{"formula": "layered hexagonal GaN (layers constrained to be planar) with 25% of the cations replaced by Sc atoms that fill adjacent basal planes one after another", "case": "stress-free, Ga36Sc12N48 cell", "xc": "r²SCAN", "remark": "not checked against measurements", "energy above the wurtzite phase [meV per formula unit]": 324.2}
{"formula": "rock salt Al0.75Sc0.25N with P on 8.33% of the anion sites", "case": "stress-free, one quasi-random Al36Sc12P4N44 cell", "xc": "r²SCAN", "remark": "the same calculation in r2SCAN+rVV10 missed its lab check", "energy above the wurtzite phase [meV per formula unit]": 330.9}
{"formula": "h-BN-like bulk GaN (layers kept flat) with 2.08% cation-site Mg and 2.08% anion-site O substitution", "case": "stress-free, one quasi-random Ga47MgN47O cell", "xc": "r²SCAN+rVV10", "remark": "not checked against measurements", "energy above the wurtzite phase [meV per formula unit]": 467.9}
{"formula": "layered hexagonal (held flat) Al0.75Sc0.25N with compensating vacancies on 4.17% of the cation sites and compensating vacancies on 4.17% of the N sites", "case": "stress-free, one quasi-random Al34Sc12N46 cell", "xc": "HSE06 on r²SCAN+rVV10 geometries", "remark": "not checked against measurements", "energy above the wurtzite phase [meV per formula unit]": 68.5}
{"formula": "layered hexagonal (held flat) AlN with Mg on 4.17% of the cation sites and Hf on 4.17% of the cation sites", "case": "stress-free, one quasi-random Al44Mg2Hf2N48 cell", "xc": "HSE06 on r²SCAN+rVV10 geometries", "remark": "not checked against measurements", "energy above the wurtzite phase [meV per formula unit]": 179.5}
{"formula": "rock salt Zn0.67Mg0.33O with Ti on 2.08% of the cation sites and compensating vacancies on 2.08% of the cation sites", "case": "stress-free, one quasi-random Zn30Mg16TiO48 cell", "xc": "r²SCAN", "remark": "the same calculation in r2SCAN+rVV10 missed its lab check", "energy above the wurtzite phase [meV per formula unit]": 28.9}
{"formula": "h-BN-like bulk GaN (layers kept flat) with 4.17% cation-site Zn and 4.17% anion-site O substitution", "case": "stress-free, one quasi-random Ga46Zn2N46O2 cell", "xc": "r²SCAN+rVV10", "remark": "not checked against measurements", "energy above the wurtzite phase [meV per formula unit]": 462.5}
{"formula": "layered hexagonal (held flat) ZnO with Cd on 50% of the cation sites", "case": "stress-free, one quasi-random Zn24Cd24O48 cell", "xc": "r²SCAN", "remark": "not checked against measurements", "energy above the wurtzite phase [meV per formula unit]": 68.1}
{"formula": "Mg+Ti co-substituted rocksalt Al0.67Sc0.33N (cation-site fractions: 2.08% Mg, 2.08% Ti)", "case": "stress-free, one quasi-random Al30Sc16TiMgN48 cell", "xc": "r²SCAN", "remark": "the same calculation in r2SCAN+rVV10 missed its lab check", "energy above the wurtzite phase [meV per formula unit]": 129.9}
{"formula": "zinc blende AlN with Ca on 25% of the cation sites and Si on 25% of the cation sites", "case": "stress-free, one quasi-random Al24Ca12Si12N48 cell", "xc": "LDA", "remark": "not checked against measurements", "energy above the wurtzite phase [meV per formula unit]": 109.9}
{"formula": "rock-salt AlN doped with 6.25 at.% B (cation basis)", "case": "stress-free, one quasi-random Al45B3N48 cell", "xc": "LDA", "remark": "the same calculation in r2SCAN+rVV10 missed its lab check", "energy above the wurtzite phase [meV per formula unit]": 266.6}
{"formula": "Li+Nb co-substituted rocksalt GaN (cation-site fractions: 12.5% Li, 12.5% Nb)", "case": "stress-free, one quasi-random Ga36Li6Nb6N48 cell", "xc": "HSE06 on r²SCAN+rVV10 geometries", "remark": "the same calculation in r2SCAN+rVV10 missed its lab check", "energy above the wurtzite phase [meV per formula unit]": 441.6}